DFT results

crystal & symmetry & theory & result \\
\hline
LiBiBr₄ & C2/m, No. 12 & r2SCAN+rVV10 & hole DOS effective mass 2.7 m₀; effective density of states in the valence band at 300 K 1.1e+20 cm^-3; energy separation between the two highest valence bands 0.10 eV \\
Zn₂(O₂)F₄ & C2/m, No. 12 & r2SCAN+rVV10 & hole DOS effective mass 14 m₀; effective density of states in the valence band at 300 K 1.3e+21 cm^-3; valence-band separation Ev1 − Ev2 within the VBM spin channel 0.10 eV \\
CoPO₃F·3H₂O & P-1, No. 2 & r2SCAN+U+rVV10 & hole DOS effective mass 5.3 m₀; effective density of states in the valence band at 300 K 3e+20 cm^-3; valence-band separation Ev1 − Ev2 within the VBM spin channel 0.09 eV; ΔE to VB top of opposite spin 0.24 eV \\
vanadium(IV) selenide & Cmce, No. 64 & r2SCAN+rVV10 & hole DOS effective mass 1.8 m₀; effective density of states in the valence band at 300 K 6.2e+19 cm^-3; valence-band separation Ev1 − Ev2 within the VBM spin channel 0.00 eV \\
CdH₂Cl₂ & C2/m, No. 12 & r2SCAN+rVV10 & hole DOS effective mass 13 m₀; effective density of states in the valence band at 300 K 1.2e+21 cm^-3; energy separation between the two highest valence bands 0.00 eV \\
C₄H₈AgNO₂S & P2₁2₁2₁, No. 19 & r2SCAN+rVV10 & hole DOS effective mass 3.4 m₀; effective density of states in the valence band at 300 K 1.6e+20 cm^-3; energy separation between the two highest valence bands 0.00 eV \\
Li₂CeMnCl₈ & P2/m, No. 10 & r2SCAN+U+rVV10 & hole DOS effective mass 5.9 m₀; effective density of states in the valence band at 300 K 3.6e+20 cm^-3; valence-band separation Ev1 − Ev2 within the VBM spin channel 0.60 eV; ΔE to VB top of opposite spin 0.79 eV \\
Er(OH)₂Cl & P2₁/m, No. 11 & r2SCAN+rVV10 & hole DOS effective mass 2.1 m₀; effective density of states in the valence band at 300 K 7.4e+19 cm^-3; energy separation between the two highest valence bands 0.15 eV \\
BiInSn2Se5 & Cmc21 & r2SCAN+rVV10 & hole DOS effective mass 2.8 m₀; effective density of states in the valence band at 300 K 1.2e+20 cm^-3; energy separation between the two highest valence bands 0.00 eV \\
PbSnAt₄ & P2/m, No. 10 & r2SCAN+rVV10 & hole DOS effective mass 0.73 m₀; effective density of states in the valence band at 300 K 1.6e+19 cm^-3; energy separation between the two highest valence bands 0.70 eV \\
Ca₅GeBr₁₂ & C2/m, No. 12 & r2SCAN+rVV10 & hole DOS effective mass 6.8 m₀; effective density of states in the valence band at 300 K 4.4e+20 cm^-3; energy separation between the two highest valence bands 0.59 eV \\
SbSe₂ & C2/m, No. 12 & r2SCAN+rVV10 & hole DOS effective mass 2.4 m₀; effective density of states in the valence band at 300 K 9.5e+19 cm^-3; energy separation between the two highest valence bands 0.18 eV \\
AgAsS₃ & Pnma, No. 62 & r2SCAN+rVV10 & hole DOS effective mass 2.1 m₀; effective density of states in the valence band at 300 K 7.4e+19 cm^-3; energy separation between the two highest valence bands 0.03 eV \\
C12H13O9Rb & P-1 & r2SCAN+rVV10 & hole DOS effective mass 11 m₀; effective density of states in the valence band at 300 K 9.3e+20 cm^-3; energy separation between the two highest valence bands 0.09 eV \\
NaInGeS₃ & P2₁/m, No. 11 & r2SCAN+rVV10 & hole DOS effective mass 3.4 m₀; effective density of states in the valence band at 300 K 1.5e+20 cm^-3; energy separation between the two highest valence bands 0.79 eV \\
C₆H₆AgN₃O₄ & P2₁/c, No. 14 & r2SCAN+rVV10 & hole DOS effective mass 6.1 m₀; effective density of states in the valence band at 300 K 3.8e+20 cm^-3; energy separation between the two highest valence bands 0.00 eV \\